Computed values

trigonal AlGa3In2N6 (space group P3m1, trigonal)
functional: PBE
ΔHf: -0.33 eV atom⁻¹

orthorhombic NiFeCdO4 (space group Cmcm, orthorhombic)
functional: PBE+U
ΔHf: -1.21 eV atom⁻¹